Computed values

We ran r²SCAN on HSE06 geometries on an Al-on-Si substitution adjacent to the H interstitial (Al_Si–H_i) in zircon-type ZrSiO4 (charge -1, spin 1/2, about C1 symmetry, nucleus: O with 1 Si at 1.61 Å and 2 Zr at 2.17 to 2.19 Å, 2.17 Å from the atom with the most spin) (remark: this charge is never the stable one; in a test radical the isotropic part was over 25% off the all-electron value) and found that its isotropic ¹⁷O hyperfine coupling a is 0.99 MHz and its axial ¹⁷O hyperfine coupling b (A∥ = a + 2b) is -1.35 MHz. We ran HSE06 on a vanadium-on-Ti substitution in anatase (TiO2) (charge +2, spin 1/2, about C1 symmetry, nucleus: O with 1 V at 1.79 Å and 2 Ti at 2.08 to 2.10 Å, 2.62 Å from the atom with the most spin) (remark: a lower, rearranged state exists) and found that its isotropic ¹⁷O hyperfine coupling a is -9.40 MHz, its axial ¹⁷O hyperfine coupling b (A∥ = a + 2b) is -7.94 MHz, its quadrupole coupling eQVzz/h of ¹⁷O is -2.36 MHz, its field-gradient asymmetry η is 0.88, its net spin on the atom (in its Voronoi cell) is 0.046 electrons and its net s spin on the atom (in its PAW sphere) is 0.001 electrons. When an Ag-on-Ge substitution (Ag_Ge) in argutite (GeO2) (charge -1, spin 1, about D2h symmetry, nucleus: O with 3 Ge at 1.86 to 1.90 Å, 4.38 Å from the atom with the most spin, mean of 2 alike) is calculated with PBEsol on HSE06 geometries, the isotropic ¹⁷O hyperfine coupling a is -9.96 MHz, the axial ¹⁷O hyperfine coupling b (A∥ = a + 2b) is -1.62 MHz, the quadrupole coupling eQVzz/h of ¹⁷O is 7.59 MHz and the net spin on the atom (in its Voronoi cell) is 0.019 electrons. When a S-on-O substitution adjacent to an O-site vacancy (S_O–V_O) in monoclinic Ga2O3 (charge +1, spin 1/2, on the O site with 3 Ga at a mean 1.91 Å and the O site with 3 Ga at a mean 1.91 Å, about C1 symmetry, nucleus: O with 3 Ga at 1.84 to 1.95 Å, 1.85 Å from the atom with the most spin) is calculated with r²SCAN on HSE06 geometries (remark: this charge is never the stable one; in a test radical the isotropic part was over 25% off the all-electron value), the isotropic ¹⁷O hyperfine coupling a is -31.6 MHz and the axial ¹⁷O hyperfine coupling b (A∥ = a + 2b) is -7.11 MHz.